{"formula": "hexagonal RuTiLaO₆", "sg": "P6₃22", "case": "temperature: 300", "xc": "Boltzmann equation in r2SCAN+U", "r2SCAN+U BTE mode-averaged phonon linewidth normalized by frequency at 300 K [%]": 2.44, "off-diagonal share of the phonon thermal conductivity at 300 K in an r2SCAN+U BTE calculation [%]": 6.87}